Computed values

NbAsSe5, titanium incorporated on the niobium sublattice in a sheet, 1 in 4 | r2SCAN | N(E) within ~0.4 eV of EF: 0.324 states/eV per atom
TaSnPt2Se8 in Pm, neutral Ta interstitial, 24-atom cell | TM | N(E) within ~0.4 eV of EF: 0.369 states/eV per atom
RbAg3Se2 in P-3m1, neutral native silver interstitial, 36-atom cell, from the pure elements | PBEsol | E_f: 1.4 eV
CaZnP in C2/m | PBEsol (remark: without LO-TO splitting) | top zone-centre optical mode: 290 1/cm
Ba4LaO5 in I4 | r2SCAN | average volume per atom: 20 Å3/atom
Mg2CdY3PtCu2 in Amm2 | MS-B86bl | N(E) within ~0.4 eV of EF: 0.821 states/eV per atom | mixing enthalpy with respect to P-62m Mg3Y3PtCu2 and P-62m Cd3Y3PtCu2: -9.232 meV per atom
SrLaSi4 in I-4m2, (100) surface, 4.4 Å film | HISS+SOC (remark: doubtful: it includes the strain energy of another functional's geometry) | specific surface energy: 1.0 J/m²
MgAg2TiS4 in I-4, (1 0 0)-oriented surface, 8.5 Å film | HSE06 | CBM depth below vacuum: 4.3 eV